Computed values

Within DFT-r2SCAN, K₂SrHgF₈ [P2/m, no. 10] is found to have a d_NN(Hg–F) of 2.07 angstrom, a d_NN(Sr–F) of 2.45 angstrom and a d_NN(K–F) of 2.59 angstrom.

Within r2SCAN+rVV10, Tl₃LaTm₂Se₆ [C2/m, no. 12] is found to have a d_NN(Tm–Se) of 2.83 angstrom, a d_NN(La–Se) of 2.98 angstrom and a d_NN(Tl–Se) of 3.23 angstrom.

Li₂CrHfS₄ [P2/m, no. 10] was studied in DFT-r2SCAN, where its d_NN(Cr–S) equals 2.47 angstrom, its d_NN(Hf–S) equals 2.54 angstrom and its d_NN(Li–S) equals 2.56 angstrom.

ScHf₂Pt₂ [P4/mbm, no. 127] was studied in DFT-r2SCAN, where its d_NN(Hf–Pt) equals 2.74 angstrom and its d_NN(Sc–Pt) equals 2.96 angstrom.

Fe₂Ni₃Pd₄ [C2/m, no. 12] was studied in DFT-r2SCAN, where its d_NN(Fe–Ni) equals 2.47 angstrom, its d_NN(Fe–Pd) equals 2.56 angstrom and its d_NN(Ni–Pd) equals 2.56 angstrom.

Within r2SCAN+rVV10, VO₂F (vanadium dioxide fluoride) [Pnma, no. 62] is found to have a d_NN(V–O) of 1.57 angstrom and a d_NN(V–F) of 1.73 angstrom.

Within DFT-r2SCAN, Am₂CmN₃ [P3̄m1, no. 164] is found to have a d_NN(Am–N) of 2.50 angstrom and a minimum Cm–N interatomic distance of 2.51 angstrom.

MgZrNiRh [F4̄3m, no. 216] was studied in DFT-r2SCAN, where its d_NN(Mg–Rh) equals 2.73 angstrom and its d_NN(Zr–Ni) equals 2.73 angstrom.

Cr₂(PO₄)₃ [R3̄, no. 148] was studied in r2SCAN+U, where its d_NN(P–O) equals 1.53 angstrom and its d_NN(Cr–O) equals 1.85 angstrom.

Within DFT-r2SCAN, Ca₂In₉Sn [P4/mmm, no. 123] is found to have a NN In–In separation of 3.29 angstrom, a d_NN(In–Sn) of 3.32 angstrom and a d_NN(Ca–In) of 3.33 angstrom.

Within r2SCAN+U, TlUCl₄ [C2/c, no. 15] is found to have a d_NN(U–Cl) of 2.86 angstrom and a d_NN(Tl–Cl) of 3.26 angstrom.

LaNi₄Al₆ [P6̄m2, no. 187] was studied in DFT-r2SCAN, where its d_NN(Ni–Al) equals 2.40 angstrom and its d_NN(La–Al) equals 3.15 angstrom.